Computed values

r2SCAN predicts that monoclinic Nb2Ca2O7 has a static dielectric constant of 35.9. Measurements on it find a static permittivity of 45 (298 K, approximate, at 50 MHz).

r2SCAN predicts that PbTeO3 (P2_1/c, no. 14) has a shear modulus of 11 GPa and a Young's modulus of 27 GPa.